Within r²SCAN+rVV10, PbS3Sn (Pnma) is found to have an enthalpy of formation of -0.60 eV/atom.

BePt3Sb2Ti3 (P3m1) was studied in r²SCAN, where its enthalpy of formation equals -0.76 eV/atom.